{"formula": "α-quartz SiO2(0001) with 9.7 geminal silanols per nm², then modified (OH replaced by Cl: 0.7 per nm²)", "case": "recoil ejection of Cl from the surface, kick along the outward normal to the Cl atom, which has 1 Cl-Si bond to the surface and is outermost, 1.44 nm² cell at 0 K, one trajectory after a recoil of 6.31 eV", "xc": "r2SCAN molecular dynamics", "force pulling the Cl back (at 8.8 fs) [eV/Å]": 2.77, "force pulling the Cl back (at 19.3 fs) [eV/Å]": 2.80, "force pulling the Cl back (at 31.3 fs) [eV/Å]": 2.28, "force pulling the Cl back (at 46.3 fs) [eV/Å]": 1.37, "force pulling the Cl back (at 64.3 fs) [eV/Å]": 0.81, "force pulling the Cl back (at 85.3 fs) [eV/Å]": 0.46}
{"formula": "B27 SiTi", "xc": "DFT-PBEsol", "remark": "not checked against measurements", "ballistic conductance per area (across the (111) plane) [×10¹⁵ S/m²]": 0.253, "ballistic conductance per area (mean over all planes) [×10¹⁵ S/m²]": 0.251}
{"formula": "Cu", "sg": "Fm-3m", "case": "C interstitial (C(i)), in the lowest form on its migration path", "xc": "RPBE", "remark": "the same calculation in PBEsol missed its lab check", "isotropic principal value of the elastic dipole (positive if it expands the crystal) [eV]": 7.4}
{"formula": "3C-SiC (F-43m) at a substitutional N doping level of 4.5×10²⁰/cm³ (0.926% of C sites)", "case": "periodic array of neutral dopants, at the undoped r2SCAN lattice, no spin-orbit coupling", "xc": "TASK on r2SCAN geometries", "remark": "not checked against measurements", "shift on doping of the lowest level into which the conduction band edge splits [eV]": -0.078, "spectral weight of the lowest level into which the conduction band edge splits [%]": 33, "shift on doping of the second-lowest level into which the conduction band edge splits [eV]": -0.015, "spectral weight of the second-lowest level into which the conduction band edge splits [%]": 67}
{"formula": "diamond cubic Si", "sg": "Fd-3m", "case": "C–Cr defect pair (C(Si)–Cr(i)), charge 0, spin 2, about Cs symmetry, nucleus: Si with 1 C at 1.94 Å, 3 Si at 2.33 to 2.48 Å and 1 Cr at 2.56 Å, 2.56 Å from the atom with the most spin, mean of 2 alike", "xc": "r2SCAN on HSE06 geometries", "net spin on the atom (in its Voronoi cell) [electrons]": 0.042}
{"formula": "Si–Si bond scission by HF2⁻ in water for the silicon model cluster SiH2(OH)–SiH(SiH3)2", "case": "3 further explicit waters, etchant at 1 mol/L, associative path", "xc": "PBE0-D3(BJ)/SMD//B3LYP-D4", "remark": "this method missed its lab check", "Gibbs energy of the product complex relative to the separated reactants (25 °C) [kJ/mol]": -71.6}
{"formula": "gas-phase dissociation HfCl3(Me-amd) → HfCl2(Me-amd) + Cl", "case": "Me-amd: N,N'-dimethylacetamidinato", "xc": "ωB97M-V//ωB97X-D3(BJ)", "remark": "not checked against measurements", "bond dissociation energy at 0 K [eV]": 5.24}
{"formula": "complex formation equilibrium NH2OH + [Co(NH2OH)(H2O)5]²⁺ ⇌ [Co(NH2OH)2(H2O)4]²⁺ + H2O in aqueous medium", "case": "ligand, in any protonation state: hydroxylamine", "xc": "ωB97M-V/C-PCM//B3LYP-D4 with no outer waters", "remark": "the same calculation in ωB97M-V/SMD missed its lab check", "log10 of the binding constant at 25 °C": 2.7}